Computed values

[rev-vdW-DF2] NH3 on the Rh(111) surface at a hexafluoroacetylacetonate precoverage of 1.3 nm⁻², 1.57 nm² cell, hfac: hexafluoroacetylacetonate: d(N_ads–Rh_surf), shortest = 2.12 Å, maximum N–H bond distance in the adsorbate = 1.03 Å